First-principles data

At the r2SCAN+rVV10 level, ordered Mg₀.₅Zn₀.₅Se (space group Pmn2₁, #31) shows a density of 4.25 g/cm³, a decomposition energy (negative if stable) of 25 meV atom⁻¹ and an atomization energy per atom of 3.35 eV per atom.